DFT results

1. Sc₈As₄S₃ [No. 12], Zr_Sc defect (next to 2 As and 3 S), 1-in-16 replacement: r²SCAN+rVV10 substitution energy E_sub 0.75 eV
2. AuGeAs₂ [No. 122], Ga_Au defect, 1-in-8 replacement: r²SCAN+SOC (remark: doubtful: it includes the strain energy of another functional's geometry) substitution energy E_sub -1.07 eV
3. Ca₅Bi₃ [No. 193], As_Bi defect, 1-in-12 replacement: GGA-PBEsol substitution energy E_sub -0.38 eV
4. SrHgO₂ [No. 166], Ag_Hg defect, 1-in-7 replacement: r²SCAN substitution energy E_sub 1.60 eV
5. Co₂AgS₄ [No. 141], P_S defect, 1-in-16 replacement: N12 (remark: doubtful: it includes the strain energy of another functional's geometry) substitution energy E_sub 0.38 eV
6. Mg₃TiNi₄ [No. 123], Cu_Ni defect (9-fold site), 1-in-16 replacement: r²SCAN substitution energy E_sub 0.48 eV
7. InBiS, Te_S defect in a sheet, 1-in-12 replacement: r²SCAN+D3(BJ)+SOC (remark: doubtful: it includes the strain energy of another functional's geometry) substitution energy E_sub 0.58 eV
8. Ti₃AuC [No. 221], O_C defect, 1-in-8 replacement: MACE-MPA-0 (machine-learned potential) substitution energy E_sub -4.05 eV
9. alpha-TiAu, Bi_Ti defect, 1-in-16 replacement: HSE substitution energy E_sub 1.87 eV
10. Sr₃MnN₃ [No. 63], Zn_Mn defect, 1-in-4 replacement: SevenNet-l3i5 (machine-learned potential) substitution energy E_sub 1.11 eV
11. La₂Ir₄AsP₃ [No. 115], Ga_As defect, 1-in-4 replacement: GGA-PBEsol substitution energy E_sub 0.20 eV
12. Ti5In2 [C2/m], Cd substituting for In, 1 in 8: r²SCAN+D3(BJ)+SOC (remark: doubtful: it includes the strain energy of another functional's geometry) substitution energy E_sub 0.77 eV
13. gamma-InSe, Pt_In defect (site 2 of 2), 1-in-14 replacement: PET-OMat-S (machine-learned potential) (remark: doubtful: it includes the strain energy of another functional's geometry) substitution energy E_sub 1.90 eV
14. pyrite-type IrO₂, F_O defect, 1-in-16 replacement: HSE substitution energy E_sub -0.49 eV
15. CaSiN₂ [No. 33], C_N defect (site 1 of 2), 1-in-16 replacement: BLYP (remark: doubtful: it includes the strain energy of another functional's geometry) substitution energy E_sub 3.88 eV
16. Nb3S4 [P63/m], Ag substituting for Nb, 1 in 12: r²SCAN substitution energy E_sub 3.09 eV